M-YNbO4 by PBEsol → average distance from Y to its 8 nearest neighbors 2.342 Å